DFT results

cesium tin fluoride (CsSnF<sub>3</sub>) (#161); r2SCAN; formation energy -2.67 eV per atom
Cs2 Cu3 Se3 (#8); PBEsol; formation energy -0.52 eV per atom
Sb2 Te2 Th1 Y1 (#99); r2SCAN+rVV10; theoretical band gap 0.00 eV
O6 Se2 Ti1 (#4); PBEsol; density 3.98 g/cm³